Crystal & Symmetry & System & Theory & Volume [A^3/atom] \\
\hline
Y6C2NO3 & C2/m & at 4 GPa & r²SCAN-L & 14.5 \\